Simulation summary

| Formula | Functional | Interface distance d_int [Å] |
|---|---|---|
| Y₂SiO₅(001) (X2 oxyorthosilicate structure)–V(110) interface | r2SCAN+rVV10 | 1.45 |
| MgF₂(110) (rutile structure)–Ir(001) interface | r2SCAN+rVV10 | 2.22 |
| V(110) on ZrO2(001) (tetragonal zirconia structure) | r2SCAN+rVV10 | 1.29 |
| ZrO₂(001) (tetragonal zirconia structure)–Ni(001) interface | r2SCAN+rVV10 | 1.57 |
| ZnO(10−10) (wurtzite structure)–Ir(111) interface | r2SCAN+rVV10 | 2.18 |
| LiF(110) (rock salt structure)–Y(0001) interface | r2SCAN+rVV10 | 2.43 |
| KTaO₃(110) (cubic perovskite structure)–Ta(110) interface | r2SCAN+rVV10 | 1.38 |
| TeO₂(101) (paratellurite structure)–Cu₃Au(111) interface | r2SCAN+rVV10 | 2.21 |
| Sr-ended SrZrO₃(010) (orthorhombic perovskite structure)–Nb(110) interface | r2SCAN+rVV10 | 2.49 |
| Cu(111) on SnO2(100) (rutile structure) | r2SCAN+rVV10 | 1.63 |
| Fe(110) on InTaO4(010) (wolframite structure) | r2SCAN+rVV10 | 1.65 |